Simulation summary

RPBE//rev-vdW-DF2 predicts that the reaction CH3CHNHCH3* → CH3CNHCH3* + H* on Ru(10-15) (remark: not checked against measurements) has a Δ<sub>r</sub>E for separately adsorbed species of -0.09 eV.
optB88-vdW//r2SCAN+rVV10 gives the reaction SiMe2(nBu)(NMe2) → C8H20NSi* + H* (by C-H scission; SiMe2(nBu)(NMe2) = butyl(dimethylamino)dimethylsilane) on clean W(110) (simulation cell cross-section 1.13 nm²) (remark: not checked against measurements) an annealed-surface reaction energy, separated reactants to adsorbed products of -2.37 eV.
rev-vdW-DF2//r2SCAN+rVV10 predicts that the etch step *Au + *Cl → AuCl(g) (the Au is an adatom, and takes Cl from the terrace) on Au(111) with its terrace covered by 0.9 Cl per nm² (1.16 nm^2 surface supercell) (remark: not checked against measurements) has an E<sub>rxn</sub> to the isolated products of 2.04 eV, a reaction energy to the adsorbed products, before desorption of -0.21 eV and an E<sub>des</sub> of the gaseous product of 2.25 eV.
rev-vdW-DF2 gives COOH* → CO* + OH* on Al/Ni-terminated NiAl(110) (remark: not checked against measurements) a Δ<sub>r</sub>E for separately adsorbed species of -0.62 eV.